Simulation summary

Calculations on the gas-phase DEA reaction CF<sub>3</sub>OCH<sub>3</sub> + e⁻ → CF<sub>3</sub>OCH<sub>2</sub> + H⁻ (parent molecule: methyl trifluoromethyl ether) with r2SCAN-D4//ωB97X-D3(BJ) (remark: not checked against measurements) yield a 0 K thermochemical threshold energy of 3.37 eV. With PBE0-D3(BJ)//ωB97X-D3(BJ), we obtain for the gas-phase dissociative ionization e⁻ + Nb(NtBu)H → Nb(NtBu)⁺ + H + 2 e⁻ (remark: not checked against measurements) a 0 K thermochemical threshold energy of 9.16 eV. Calculations on dissociative electron capture by gaseous TaCl<sub>5</sub>(CO) to form the TaCl<sub>5</sub>⁻ anion and neutral CO with B2GP-PLYP-D3(BJ)//ωB97X-D3(BJ) (remark: not checked against measurements) yield a 0 K thermochemical threshold energy of -2.01 eV. With B2GP-PLYP-D3(BJ)//ωB97X-D3(BJ), we obtain for the gas-phase dissociative ionization e⁻ + GeOBr → GeO⁺ + Br + 2 e⁻ (remark: not checked against measurements) a 0 K thermochemical threshold energy of 11.64 eV. Calculations on the gas-phase DEA reaction PF<sub>3</sub> + e⁻ → PF<sub>2</sub> + F⁻ with PBE0-D3(BJ)//ωB97X-D3(BJ) (remark: not checked against measurements) yield a 0 K thermochemical threshold energy of 2.20 eV. Calculations on the gas-phase dissociative electron attachment e⁻ + SnH2(NMe3) → SnH2⁻ + NMe3 with ωB97M-V//ωB97X-D3(BJ) (remark: not checked against measurements) yield a 0 K thermochemical threshold energy of -0.11 eV. With ωB97M-V//ωB97X-D3(BJ), we obtain for the gas-phase dissociative electron attachment e⁻ + n-C4F9 → C2F5 + C2F4⁻ (parent molecule: nonafluorobutyl radical) (remark: not checked against measurements) a 0 K thermochemical threshold energy of 1.60 eV. With r2SCAN-D4//ωB97X-D3(BJ), we obtain for the gas-phase dissociative electron attachment e⁻ + ZrCp(OH) → ZrCp + OH⁻ (remark: not checked against measurements; a ground state's spin is unsure) a 0 K thermochemical threshold energy of 3.90 eV. Calculations on gas-phase negative ion formation via e⁻ + GaH(PH<sub>3</sub>) → Ga(PH<sub>3</sub>)⁻ + H with PBE0-D3(BJ)//ωB97X-D3(BJ) (remark: not checked against measurements) yield a 0 K thermochemical threshold energy of 2.26 eV. With r2SCAN-D4//ωB97X-D3(BJ), we obtain for the gas-phase dipolar dissociation e⁻ + Mo(CO)3(NH3) → Mo(CO)2(NH3)⁻ + CO⁺ + e⁻ (remark: not checked against measurements) a 0 K thermochemical threshold energy of 15.90 eV. Calculations on H⁺ fragment ion production via e⁻ + CF<sub>3</sub>CH<sub>2</sub>OH → CF<sub>3</sub>CHOH + H⁺ + 2e⁻ in the gas phase (parent molecule: 2,2,2-trifluoroethanol) with r2SCAN-D4//ωB97X-D3(BJ) yield a 0 K thermochemical threshold energy of 17.43 eV. With CCSD(T)//ωB97X-D3(BJ), we obtain for the gas-phase dissociative electron attachment e⁻ + Sc(OMe)2 → Sc(OMe)⁻ + OCH3 (remark: not checked against measurements) a 0 K thermochemical threshold energy of 4.35 eV. Calculations on the gas-phase ion-pair formation e⁻ + AlH3(thf) → AlH3⁻ + THF⁺ + e⁻ (thf: tetrahydrofuran) with ωB97M-V//ωB97X-D3(BJ) (remark: not checked against measurements) yield a 0 K thermochemical threshold energy of 10.02 eV. With B2GP-PLYP-D3(BJ)//ωB97X-D3(BJ), we obtain for the gas-phase DI process e⁻ + CoF(CO)<sub>2</sub> → 2e⁻ + CoF(CO)⁺ + CO (remark: not checked against measurements; spin-contaminated) a 0 K thermochemical threshold energy of 9.81 eV. Calculations on the gas-phase ion-pair formation e⁻ + HfCp(OH)2 → HfCp(OH)⁺ + OH⁻ + e⁻ with r2SCAN-D4//ωB97X-D3(BJ) (remark: not checked against measurements) yield a 0 K thermochemical threshold energy of 9.93 eV. With r2SCAN-D4//ωB97X-D3(BJ), we obtain for the gas-phase ion-pair formation e⁻ + Nb(OMe)2 → Nb(OMe)⁺ + OCH3⁻ + e⁻ (remark: not checked against measurements) a 0 K thermochemical threshold energy of 9.77 eV. With ωB97M-V//ωB97X-D3(BJ), we obtain for the gas-phase dissociative electron attachment e⁻ + ZnEt(NMe2) → ZnEt⁻ + NMe2 (remark: not checked against measurements) a 0 K thermochemical threshold energy of 2.12 eV. Calculations on the electron-induced dipolar dissociation of gaseous TaOF<sub>2</sub> into F⁻ and TaOF⁺ with CCSD(T)//ωB97X-D3(BJ) (remark: not checked against measurements) yield a 0 K thermochemical threshold energy of 11.47 eV. Calculations on dissociative ionisation of gas-phase H<sub>2</sub>NCH<sub>2</sub>CH<sub>2</sub>NH<sub>2</sub> by electron impact, giving CH<sub>2</sub>NH<sub>2</sub>⁺, neutral CH<sub>2</sub>NH<sub>2</sub> and 2 outgoing electrons (parent molecule: ethylenediamine) with r2SCAN-D4//ωB97X-D3(BJ) yield a 0 K thermochemical threshold energy of 9.27 eV. With B2GP-PLYP-D3(BJ)//ωB97X-D3(BJ), we obtain for the gas-phase dissociative electron attachment e⁻ + MnO2Cl → MnO2 + Cl⁻ (remark: not checked against measurements; a ground state's spin is unsure; spin-contaminated) a 0 K thermochemical threshold energy of 0.14 eV. With ωB97M-V//ωB97X-D3(BJ), we obtain for the gas-phase dissociative ionization e⁻ + AlHI2 → AlI2⁺ + H + 2 e⁻ (remark: not checked against measurements) a 0 K thermochemical threshold energy of 10.58 eV. With ωB97M-V//ωB97X-D3(BJ), we obtain for H⁻ formation from gaseous WH<sub>4</sub> by electron-induced ion-pair dissociation, leaving a rearranged WH<sub>3</sub>⁺ fragment (remark: not checked against measurements; a ground state's spin is unsure) a 0 K thermochemical threshold energy of 10.81 eV. With r2SCAN-D4//ωB97X-D3(BJ), we obtain for the gas-phase ion-pair formation e⁻ + InMe2(GeH3) → InMe(GeH3)⁺ + CH3⁻ + e⁻ (remark: not checked against measurements) a 0 K thermochemical threshold energy of 8.54 eV. With r2SCAN-D4//ωB97X-D3(BJ), we obtain for the gas-phase reaction e + FeF(CO)<sub>2</sub> → CO⁺ + FeF(CO) + 2e (remark: not checked against measurements; a ground state's spin is unsure) a 0 K thermochemical threshold energy of 14.88 eV. With CCSD(T)//ωB97X-D3(BJ), we obtain for the gas-phase DI channel e⁻ + SiF<sub>2</sub>Cl<sub>2</sub> → 2e⁻ + SiF<sub>2</sub>Cl⁺ + Cl (remark: not checked against measurements) a 0 K thermochemical threshold energy of 13.46 eV. Calculations on the gas-phase dissociative ionization e⁻ + GeCl3(Me-amd) → GeCl3⁺ + Me-amd + 2 e⁻ (Me-amd: N,N'-dimethylacetamidinato) with r2SCAN-D4//ωB97X-D3(BJ) (remark: not checked against measurements) yield a 0 K thermochemical threshold energy of 11.65 eV. With PBE0-D3(BJ)//ωB97X-D3(BJ), we obtain for the gas-phase dissociative electron attachment e⁻ + Hf(OMe)3 → Hf(OMe)2 + OCH3⁻ (remark: not checked against measurements) a 0 K thermochemical threshold energy of 3.47 eV. Calculations on the electron-induced dipolar dissociation of gaseous NbOCl<sub>3</sub> into Cl⁻ and NbOCl<sub>2</sub>⁺ with ωB97M-V//ωB97X-D3(BJ) (remark: not checked against measurements) yield a 0 K thermochemical threshold energy of 9.54 eV. With ωB97M-V//ωB97X-D3(BJ), we obtain for the gas-phase DEA reaction HCNH + e⁻ → HNC + H⁻ (parent molecule: iminomethyl radical) (remark: not checked against measurements) a 0 K thermochemical threshold energy of 0.55 eV. Calculations on the gas-phase dissociative ionization e⁻ + AcOtBu → CH3C(O)OC(CH3)2⁺ + CH3 + 2 e⁻ (parent molecule: tert-butyl acetate) with B2GP-PLYP-D3(BJ)//ωB97X-D3(BJ) (remark: this method's mean absolute error is over its lab check's limit) yield a 0 K thermochemical threshold energy of 9.89 eV. Calculations on the gas-phase dissociative ionization e⁻ + CFI2 → CFI⁺ + I + 2 e⁻ with ωB97M-V//ωB97X-D3(BJ) (remark: not checked against measurements) yield a 0 K thermochemical threshold energy of 10.66 eV. With PBE0-D3(BJ)//ωB97X-D3(BJ), we obtain for the gas-phase dissociative ionization e⁻ + LaCl3(NCMe) → LaCl2(NCMe) + Cl⁺ + 2 e⁻ (NCMe: acetonitrile) (remark: not checked against measurements) a 0 K thermochemical threshold energy of 17.88 eV.